DFT results

rev-vdW-DF2//r2SCAN+rVV10 predicts that the reaction La* + 3 F* + NMe3(g) → La vacancy + LaF3(NMe3)(g) at a top La atom (originally bonded to 9 F) on LaF3(0001) (1.33 nm² cell) (remark: not checked against measurements) has an energy change of the overall reaction per etched atom of 4.25 eV.